{"formula": "zinc blende GeSi", "case": "Ge interstitial (Ge_i), an ordered alloy, charge +1, spin 1/2, about Cs symmetry, nucleus: Ge with 3 Si at 2.39 to 2.42 Å and 1 Ge at 2.48 Å, 3.19 Å from the atom with the most spin", "xc": "PBEsol on HSE06 geometries", "remark": "this charge is never the stable one; the isotropic part lacks core polarization", "a_iso(⁷³Ge) [MHz]": -15.4, "anisotropic ⁷³Ge hyperfine coupling constant b (A∥ = a + 2b) [MHz]": -1.17}
{"formula": "diamond-cubic Ge", "sg": "Fd-3m", "case": "vacancy of Ge next to a vacancy of Ge, at the measured lattice, charge -1, spin 1/2, about Cs symmetry, nucleus: Ge with 3 Ge at 2.47 to 2.54 Å, 4.49 Å from the atom with the most spin, mean of 2 alike", "xc": "PBEsol on HSE06 geometries", "remark": "this charge is never the stable one; another electronic state than HSE06's; may be spin-contaminated; the isotropic part lacks core polarization", "a_iso(⁷³Ge) [MHz]": -61.2, "anisotropic ⁷³Ge hyperfine coupling constant b (A∥ = a + 2b) [MHz]": -2.61}